{"formula": "AlIn3As4", "sg": "No. 215", "case": "Al-site Ta (Ta_Al), chemically ordered alloy", "xc": "DD-RSH-CAM", "shortest Ta–As bond length, q = +2 [angstrom]": 2.48, "magnitude of the Ta displacement from its lattice site for defect charge +2 [angstrom]": 0.01}